low-density non-crystalline InGaZnO4 (mass density 4.75 g/cm³), O atom (bonded to 2 In and 1 Zn; 3.26 Å from the defect) at interstitial H (charge -1; as H on metal; nearest metals Zn at 1.6 Å, In at 2.5 Å, Zn at 2.7 Å, Zn at 3.0 Å and In at 3.1 Å) | DFT (r2SCAN) (remark: not checked against measurements; a learned potential made the glass; usually not the lowest form at this charge; includes a lasting rearrangement of the glass; without the cell's charged background, about 0.2 eV higher per unit of positive charge; with the core hole its sign may differ) | O 1s binding energy shift in the initial-state approximation, relative to the O mean in the pristine film: 0.11 eV | initial-state chemical shift of the O 1s XPS binding energy from the same atom's defect-free value: 0.03 eV
In-Zn-O in the amorphous phase (In:Zn at. ratio 1:3), O atom (bonded to 2 In and 2 Zn; 3.23 Å from the defect) at interstitial H (charge +1; as a hydroxyl; nearest metals Zn at 2.5 Å, In at 2.6 Å, Zn at 2.6 Å, Zn at 2.6 Å and Zn at 2.6 Å) | DFT (r2SCAN) (remark: not checked against measurements; a learned potential made the glass; without the cell's charged background, about 0.2 eV higher per unit of positive charge; with the core hole its sign may differ) | O 1s binding energy shift in the initial-state approximation, relative to the O mean in the pristine film: -0.15 eV | initial-state chemical shift of the O 1s XPS binding energy from the same atom's defect-free value: 0.05 eV
a-In–Ga–Zn–O with cation ratio In:Ga:Zn = 5:1:3, O atom (bonded to 2 In and 2 Zn; 3.38 Å from the defect) at interstitial H (charge +1; as a hydroxyl; nearest metals Ga at 2.4 Å, Zn at 2.5 Å, Zn at 2.6 Å, Zn at 3.1 Å and Ga at 3.2 Å) | DFT (r2SCAN) (remark: not checked against measurements; a learned potential made the glass; includes a lasting rearrangement of the glass; without the cell's charged background, about 0.2 eV higher per unit of positive charge; with the core hole its sign may differ) | O 1s binding energy shift in the initial-state approximation, relative to the O mean in the pristine film: 0.28 eV | initial-state chemical shift of the O 1s XPS binding energy from the same atom's defect-free value: 0.01 eV
amorphous In-Ga-Zn oxide (In:Ga:Zn = 1:3:2), O atom (bonded to 2 Ga and 1 Zn; 3.81 Å from the defect) (the higher in shift of 2 such) at an O vacancy holding one H (charge -1; as H on metal; the missing O was bonded to 3 Ga; nearest metals Ga at 1.4 Å, In at 2.1 Å, Zn at 2.4 Å, Ga at 3.3 Å and Ga at 3.4 Å) | DFT (r2SCAN) (remark: not checked against measurements; a learned potential made the glass; metals trap two of the electrons, and in HSE06 such forms are almost never as stable as charge +1; without the cell's charged background, about 0.2 eV higher per unit of positive charge; with the core hole its sign may differ) | O 1s binding energy shift in the initial-state approximation, relative to the O mean in the pristine film: 0.18 eV | initial-state chemical shift of the O 1s XPS binding energy from the same atom's defect-free value: 0.01 eV
a-In–Ga–Zn–O with cation ratio In:Ga:Zn = 4:1:1, O atom (bonded to 2 In and 1 Ga; 2.61 Å from the defect) at interstitial H (charge +1; as a hydroxyl; nearest metals Zn at 2.5 Å, In at 2.6 Å, Ga at 2.6 Å, In at 2.7 Å and In at 3.0 Å) | DFT (r2SCAN) (remark: not checked against measurements; a learned potential made the glass; without the cell's charged background, about 0.2 eV higher per unit of positive charge; with the core hole its sign may differ) | O 1s binding energy shift in the initial-state approximation, relative to the O mean in the pristine film: -0.36 eV | initial-state chemical shift of the O 1s XPS binding energy from the same atom's defect-free value: -0.39 eV
a-In–Ga–Zn–O with cation ratio In:Ga:Zn = 4:2:3, O atom (bonded to 2 In, 1 Ga and 1 Zn; 4.00 Å from the defect) at an O vacancy holding two H (charge +2; as one H on metal and a hydroxyl; the missing O was bonded to 3 In; nearest metals In at 2.1 Å, In at 2.5 Å, Zn at 2.8 Å, In at 2.9 Å and Zn at 3.4 Å) | DFT (r2SCAN) (remark: not checked against measurements; a learned potential made the glass; without the cell's charged background, about 0.2 eV higher per unit of positive charge; with the core hole its sign may differ) | O 1s binding energy shift in the initial-state approximation, relative to the O mean in the pristine film: 0.45 eV | initial-state chemical shift of the O 1s XPS binding energy from the same atom's defect-free value: 0.24 eV
a-In–Ga–Zn–O with cation ratio In:Ga:Zn = 2:1:1, O atom (bonded to 2 In and 2 Zn; 3.17 Å from the defect) at an O vacancy holding one H (charge +1; as H on metal; the missing O was bonded to 2 In and 2 Zn; nearest metals Zn at 2.0 Å, In at 2.2 Å, In at 2.2 Å, Zn at 2.5 Å and Zn at 3.5 Å) | DFT (r2SCAN) (remark: not checked against measurements; a learned potential made the glass; without the cell's charged background, about 0.2 eV higher per unit of positive charge; with the core hole its sign may differ) | O 1s binding energy shift in the initial-state approximation, relative to the O mean in the pristine film: 0.23 eV | initial-state chemical shift of the O 1s XPS binding energy from the same atom's defect-free value: 0.15 eV
amorphous In-Ga oxide (In:Ga = 1:1), O atom (bonded to 3 In and 1 Ga; 3.94 Å from the defect) at interstitial H (charge -1; as H on metal; nearest metals In at 1.8 Å, Ga at 2.1 Å, In at 2.3 Å, Ga at 3.3 Å and In at 3.4 Å) | DFT (r2SCAN) (remark: not checked against measurements; a learned potential made the glass; usually not the lowest form at this charge; without the cell's charged background, about 0.2 eV higher per unit of positive charge; with the core hole its sign may differ) | O 1s binding energy shift in the initial-state approximation, relative to the O mean in the pristine film: 0.17 eV | initial-state chemical shift of the O 1s XPS binding energy from the same atom's defect-free value: -0.15 eV